With LAK on r2SCAN geometries, we obtain for an O atom (bonded to 2 In and 1 Zn; 3.69 Å from the defect) at an O vacancy (charge 0; the missing O was bonded to 1 In, 1 Ga and 1 Zn; nearest metals Ga at 1.7 Å, Zn at 1.8 Å, In at 2.4 Å, Zn at 3.2 Å and In at 3.4 Å) in InGaZnO4 in the amorphous state (remark: such values missed their lab check; a learned potential made the glass) a ¹⁷O quadrupole coupling C_Q (eQV_zz/h) of 4.78 MHz.